r²SCAN gives Li6Mg5Sb4O16F4 in I-4 a theoretical band gap of 2.10 eV.
GGA-PBEsol predicts that CdTe2 in Pnnm has a formation energy of -0.14 eV per atom.
r2SCAN+U predicts that Sr2MnSi2O7 in P-42_1m has a formation energy of -3.14 eV per atom.
HSE predicts that Li60AgNb11O60 in P2/m has a theoretical band gap of 2.05 eV.
r2SCAN+rVV10 predicts that PtTcP8F24 in P-43m has a density of 3.18 g/cm³, an energy above competing phases of 100 meV/atom and a cohesive energy of 4.22 eV/atom.
r2SCAN+U gives Al3MoO6 in P2_1/m a volume of 10.4 Å³ per atom.
HSE06+D3 gives K2BaOTe in Imma a formation energy of -1.75 eV per atom.
r²SCAN gives β-RbNdMo2O8 a density of 4.47 g/cm³ and an energy above competing phases of -36 meV/atom.
r²SCAN predicts that Hf7Ge15O40(BO4)(AsO4) in P1 (NSP calculation) has a volume of 13.7 Å³ per atom.
the study of a defect (r2SCAN+rVV10, against HSE06's band edges, with one trapped carrier's self-interaction removed) predicts that Zr_Ta in TaOBr3 in C2/m has a defect's formation energy in mid-gap, under the growth that favours it of 1.42 eV.
r2SCAN+rVV10 gives In2Se3 in P-3m1 a density of 5.99 g/cm³, an energy above competing phases of 20 meV/atom and a cohesive energy of 3.33 eV/atom. Experiment gives In2Se3 (orthorhombic) a density of 5.67 g/cm³. Experiment gives In2Se3 (phase not stated) a cohesive energy of 3.05 eV per atom (heats of formation).
spin-polarised G0W0@r2SCAN gives GdFeO3-type YVO3 (start: r²SCAN) a margin from the conduction edge up to the lowest empty d level by G0W0 from r2SCAN of 0.00 eV.
GGA-PBEsol predicts that a (311)-oriented cubic Laves phase HfW2 surface has a surface energy of 3.27 J/m².
HSE gives Be24C9N4 in I4/mmm a theoretical least direct gap of 2.41 eV.
r²SCAN predicts that a (013)-oriented In2TiO5 surface in Pnma has a surface energy of 1.09 J/m².
the study of a defect in DD-RSH-CAM (with r2SCAN+rVV10's lattice and size correction) gives H_i in Ca2CdO3 in C2/m an interstitial hydrogen's donor level below the conduction-band bottom, by DD-RSH-CAM of 0.53 eV, a defect's acceptor level by DD-RSH-CAM, above the valence-band top of 4.71 eV, a defect's deepest level by DD-RSH-CAM, from the nearer band edge of 0.53 eV and a formation energy of interstitial H⁺ at the valence-band top, from H2 gas, by DD-RSH-CAM of -2.36 eV.